{"formula": "HfZrO4", "sg": "Pc", "case": "Au on Hf's site, net spin 0 μB at charge +1 and 1 μB at charge 0", "xc": "HSE06", "remark": "such values missed their lab check", "relaxation energy (charge +1, from the geometry of charge 0) [eV]": 1.38, "Huang Rhys factor (charge +1, from the geometry of charge 0)": 36, "effective phonon energy (charge +1, along the +1/0 configuration coordinate) [meV]": 33, "relaxation energy (charge 0, from the geometry of charge +1) [eV]": 1.68, "Huang Rhys factor (charge 0, from the geometry of charge +1)": 60, "effective phonon energy (charge 0, along the +1/0 configuration coordinate) [meV]": 25}
{"formula": "thermal ALD of TiSi2 on Si/Ti-terminated C54-TiSi2(131) (axes a < b < c) from TiI4, then Si2Cl6, then H2", "case": "doses: 10 Pa for 2 s then 100 Pa for 10 s then 100 Pa for 10 s, with 5 s purges", "xc": "a mean-field microkinetic model on RPBE//rev-vdW-DF2 (worse than guessing on published processes)", "remark": "this model missed its lab check; no growth of TiSi2; that may be false, as this functional puts deposition too far uphill", "net Si growth per cycle (100 °C) [atoms/nm²]": 0.00, "net Ti growth per cycle (100 °C) [atoms/nm²]": 0.00, "net Si growth per cycle (200 °C) [atoms/nm²]": 0.00, "net Ti growth per cycle (200 °C) [atoms/nm²]": 0.00}
{"formula": "4H-SiC", "case": "O_C–S_C complex, 4H polytype, charge 0, on the C site with 4 Si at 1.89 Å and the C site with 4 Si at 1.88 to 1.90 Å, atom: Si with 1 O at 1.67 Å, 2 C at 1.88 to 1.91 Å, 2 Si at 2.32 to 2.62 Å and 1 S at 2.58 Å, 1.7 Å from the defect", "xc": "r2SCAN", "Bader charge of Si (ground state) [e]": 1.91, "change in the Bader charge of Si (from the perfect crystal) [e]": -0.83}
{"formula": "H-terminated Si(100)-(2×1) (one H per dimer atom)", "case": "C atom (in C6H14O3V; bonded to 3 H and C; one of 4 alike) of the adsorbed product of the step Si-H* + VO(OiPr)3 → Si-VO(OiPr)2* + iPrOH, adsorbate coverage of 0.85 per nm²", "xc": "HSE06 ΔSCF on r²SCAN+rVV10 geometries", "remark": "its lab check passed, but had no case like this; the product may have lower forms", "core-level C 1s binding energy (from the vacuum level of the adsorbate-free surface, calibrated to one measured line) [eV]": 289.71}
{"formula": "AlH(CH₃)₂_ad on the Al₃Sc(111) facet terminated by both Al and Sc and already bearing Cl adatoms at an areal density of 8.6 nm⁻²", "case": "supercell area of 1.16 nm²", "xc": "r²SCAN+rVV10//rev-vdW-DF2", "remark": "the same calculation in rev-vdW-DF2 missed its lab check on clean surfaces; an adsorbed state may be short-lived; it binds differently on the clean surface", "change in adsorption energy from the clean surface (positive if weaker) [eV]": 0.39}
{"formula": "GeSe₂ glass", "case": "one Ne atom, at one cell's bottleneck, in a ring of 11 Ge and 11 Se atoms, centred 2.49 Å from the nearest atom of the undisturbed glass, closest contact Ne to Se 2.75 Å", "xc": "transition-state theory on r²SCAN+rVV10", "remark": "not checked against measurements; a learned potential made the glass; the top is approximate, as no saddle converged; uncertain by an order of magnitude or more; a real film may be far more permeable", "log10 of the permeability in mol/(m s Pa) (that cell's, dilute gas, 25 °C)": -18.2, "log10 of the permeability in mol/(m s Pa) (that cell's, dilute gas, 200 °C)": -16.5, "log10 of the permeability in mol/(m s Pa) (that cell's, dilute gas, 400 °C)": -15.6}
{"formula": "low-density amorphous InGaZnO₄ (5.53 g/cm³)", "case": "O atom (of a hydroxyl; neighbours Zn at 1.96 Å (which has 5 O), Zn at 2.11 Å (5 O), In at 2.26 Å (5 O); H at 0.974 Å; 0.97 Å from the defect) at interstitial H (charge +1; as a hydroxyl; nearest metals Zn at 2.3 Å, Zn at 2.4 Å, In at 2.5 Å, Ga at 2.7 Å and Ga at 3.4 Å), spectral broadening 1 eV, measured ZnO peak used as the energy calibration standard", "xc": "r²SCAN with half a core hole", "remark": "not checked against measurements; a learned potential made the glass", "peak cross-section of the O K-edge absorption (1st of 2 peaks) [Mb]": 1.42, "peak cross-section of the O K-edge absorption (2nd of 2 peaks) [Mb]": 1.28}
{"formula": "amorphous InZnO_x (In/Zn = 1/1)", "case": "Zn atom (bonded to 4 O; 3.44 Å from the defect) at an O vacancy (charge +2; the missing O was bonded to 4 In; nearest metals In at 2.3 Å, In at 2.5 Å, In at 2.7 Å, In at 2.8 Å and Zn at 3.1 Å)", "xc": "HSE06 on r²SCAN geometries", "remark": "such values missed their lab check; a learned potential made the glass; includes a lasting rearrangement of the glass", "quadrupole coupling C_Q of ⁶⁷Zn [MHz]": 16.8}